First-principles data

compound; symmetry; case; method; remark; work function [eV]; lab value
BiSnIn(110) surface; F-43m; 5.2 Å slab; GGA-PBEsol; -; 4.33; -
SnInSr2(110) surface; Fm-3m; 8.5 Å slab; r²SCAN; -; 3.28; -
triiron aluminide(100) surface; I4/mmm; 10.0 Å slab; HISS; doubtful: the run may have ended in a false, metastable or unconverged electronic or spin state; 4.60; -
Bi2La3S(11-20) surface; P-3m1; 6.7 Å slab; HSE; -; 3.27; -
Mg3Y3Ir2Au; -; (10-10) film, about 13 Å thick (on the ordered crystal's own axes), with Sc for the outermost Y; TASK; -; 2.75; -
Ir5Pt; Cmmm; (100) surface, 7.7 Å film; MS0; -; 5.73; -
Cu8As(110) surface; I4/mmm; 10.8 Å slab; r²SCAN; -; 4.60; -
AuV4C2S(11-20) surface; P-6m2; 6.0 Å slab; GGA-PBEsol; -; 4.29; -
NiSn2; Pnma; (010) surface, 8.0 Å film; HISS; -; 4.56; -
Ni2Co6Fe(110) surface; Immm; 9.3 Å slab; DFT-LDA; -; 4.29; -
SrMnGe; P4/nmm; (100) surface, 7.9 Å film; HSE12; doubtful; 2.76; -
Rh2TaHf3(110) surface; P4/mmm; 9.2 Å slab; r²SCAN; -; 4.16; -
Hf3Zr2Se10; -; neutral Se vacancy (site 3 of 5) in a sheet, 30-atom cell; r²SCAN; -; 4.78; -
Ni5Pt3(110) surface; P4/mmm; 5.6 Å slab; r²SCAN; -; 5.18; -
HfSi2; P6222; (0001) surface, 11.3 Å film; GGA-PBEsol; -; 3.60; HfSi2 (Cmcm): work function 4.51 eV (298 K)
Fe2TiSi(110) surface; Fm-3m; 8.0 Å slab; HSE03; -; 4.23; -
Au3Y2Ca(110) surface; P4/mmm; 10.1 Å slab; optB88-vdW; -; 3.46; -
MnCuSrTe3(010) surface; P21/m; 8.3 Å slab; DFT-LDA; -; 4.48; -
GaIn2N3(10-10) surface; P-3m1; 11.0 Å slab; optB86b-vdW; -; 5.21; -
Mn2GeO4; Pbam; (010) surface, 13.9 Å film; GGA-PBEsol; not the ground state; 4.01; -
Mg2Ni3As; P63/mmc; (10-10) surface, 12.9 Å film; HSE; -; 3.94; -
Au5CuSn6; P-31m; (11-20) surface, 11.2 Å film; GGA-PBEsol; -; 4.37; -
Al2AuTi3(110) surface; P4/mmm; 4.0 Å slab; r²SCAN+SOC; -; 4.09; -
PtAg; R-3m; (0001) surface, 9.4 Å film; r²SCAN+SOC; -; 4.72; -